Calculated properties

HfCrGe (P-62m)
functional: GGA-PBE
magnetization M: 0.5 μB/atom

monoclinic MgFeF6 (P2_1/c)
functional: r²SCAN+U
ΔHf: -2.7 eV atom⁻¹

hexagonal Lu2Ni12As7 (P-6)
functional: r²SCAN
volumetric mass density: 9.35 g/cm^3
cohesive energy: 4.55 eV atom⁻¹
electronic DOS g(EF): 0.52 per eV per atom

cubic Pt3Bi (Pm-3m)
functional: GGA-PBE
magnetization M: 0.0 μB/atom

NaAlP8 (P-1)
functional: r²SCAN+rVV10
volumetric mass density: 2.55 g/cm^3
energy above the convex hull of competing phases: 58 meV per atom
cohesive energy: 3.56 eV atom⁻¹

orthorhombic RaIn2Te4 (Cccm)
functional: HSE
computed direct band gap: 1.90 eV

tetragonal ThNBr (P4/nmm)
functional: HSE
computed VBM–CBM gap: 3.5 eV

triclinic Ca2CrCl6 (P-1)
functional: r²SCAN+rVV10
average volume per atom: 26 A^3/atom

rhombohedral CsTlF2 (R-3m)
functional: HSE
computed direct band gap: 5.07 eV
volumetric mass density: 6.18 g/cm^3

monoclinic Dy3Si2O6Cl5 (C2/m)
functional: r²SCAN+rVV10
shear elastic modulus: 31 GPa
tensile modulus: 79 GPa

tetragonal KCoSe2 (I-42d)
functional: r²SCAN+rVV10
volumetric mass density: 4.31 g/cm^3
energy above the convex hull of competing phases: 77 meV per atom
cohesive energy: 3.51 eV atom⁻¹
electronic DOS g(EF): 0.08 per eV per atom

rhombohedral Li3Pr2Mg5Bi6 (R3m)
functional: r²SCAN
average volume per atom: 28 A^3/atom